Simulation summary

Within harmonic transition-state theory on r2SCAN+rVV10//rev-vdW-DF2, the reaction Ir(MeCp)(cod)* → Ir(cyclo[C(CH2)CHCHCHCH])(cod)* + H* on Ir(111) precovered with 5.6 NH per nm² (1.61 nm² cell, cod: 1,5-cyclooctadiene) (remark: the same calculation in rev-vdW-DF2 missed its lab check on clean surfaces' barriers; the layer has a lower arrangement that the search missed; the barrier may be too high, as the path starts above the reactants' lowest state; the search may have missed a lower arrangement of the layer; may be too fast, as any rise to the separated fragments isn't counted) is found to have a log10 of the forward rate coefficient in s⁻¹ at 200 °C of 2.3, a log10 of the forward rate coefficient in s⁻¹ at 300 °C of 4.1 and a log10 of the forward rate coefficient in s⁻¹ at 400 °C of 5.4.

Within harmonic transition-state theory on rev-vdW-DF2, the reaction cyclo[C(CH3)(CHC(CH3)(O))OSi]* → SiC(CH3)(CHC(CH3)(O))(O)* on Rh(100) (remark: this method missed its lab check on barriers; further bonds break past the saddle) is found to have a log10 of the forward rate coefficient in s⁻¹ at 200 °C of -9.8, a log10 of the forward rate coefficient in s⁻¹ at 300 °C of -5.9, a log10 of the forward rate coefficient in s⁻¹ at 400 °C of -3.2 and a log₁₀ of the backward rate constant kb (s⁻¹) at 300 °C of 8.8.